When cubic Hf2IrPd (Fm-3m, #225) is calculated with r2SCAN, the CIE 1976 lightness is 75, the CIELAB a* is 9, the CIELAB yellow-blue coordinate b* is 31 and the C* value in CIELAB color space is 33.
When Sr2Ag4Zn3 (Fmmm) is calculated with r2SCAN, the CIE 1976 lightness is 88, the CIELAB a* is 2, the CIELAB yellow-blue coordinate b* is 5 and the C* value in CIELAB color space is 5.
We ran r2SCAN on BaRhPdAs2 (I-4m2) and found that its CIE 1976 lightness is 64, its CIELAB a* is 3, its CIELAB yellow-blue coordinate b* is 4 and its C* value in CIELAB color space is 5.
When rhombohedral La8SSb3Te4 (R-3m, #166) is calculated with r2SCAN+rVV10, the CIE 1976 lightness is 58, the CIELAB a* is 0.00, the CIELAB yellow-blue coordinate b* is -5 and the C* value in CIELAB color space is 5.
When YbNi2P2 (I4/mmm) is calculated with r2SCAN, the CIE 1976 lightness is 72, the CIELAB a* is 3, the CIELAB yellow-blue coordinate b* is 5 and the C* value in CIELAB color space is 6.
When cubic NbTiVW (F-43m, #216) is calculated with r2SCAN, the CIE 1976 lightness is 79, the CIELAB a* is 0.00, the CIELAB yellow-blue coordinate b* is 2 and the C* value in CIELAB color space is 2.
When tetragonal BaNSbSr2 (P4/mmm, #123) is calculated with r2SCAN+rVV10, the CIE 1976 lightness is 62, the CIELAB a* is 0.00, the CIELAB yellow-blue coordinate b* is -1 and the C* value in CIELAB color space is 1.
When orthorhombic Al5BaPdPt (Imm2, #44) is calculated with r2SCAN, the CIE 1976 lightness is 77, the CIELAB a* is 5, the CIELAB yellow-blue coordinate b* is 1 and the C* value in CIELAB color space is 5.
When trigonal AgGa2Sc3 (P-3m1, #164) is calculated with r2SCAN, the CIE 1976 lightness is 76, the CIELAB a* is 1, the CIELAB yellow-blue coordinate b* is 0.00 and the C* value in CIELAB color space is 1.
When hexagonal Mo4SZr9 (P63/mmc, #194) is calculated with r2SCAN, the CIE 1976 lightness is 81, the CIELAB a* is 0.00, the CIELAB yellow-blue coordinate b* is 2 and the C* value in CIELAB color space is 2.
We ran r2SCAN on Sc6As2P3Te (C2/m) and found that its CIE 1976 lightness is 69, its CIELAB a* is 0.00, its CIELAB yellow-blue coordinate b* is 1 and its C* value in CIELAB color space is 1.
We ran r2SCAN on tetragonal MnRuScSi2 (I-4m2, #119) and found that its CIE 1976 lightness is 77, its CIELAB a* is 2, its CIELAB yellow-blue coordinate b* is 2 and its C* value in CIELAB color space is 3.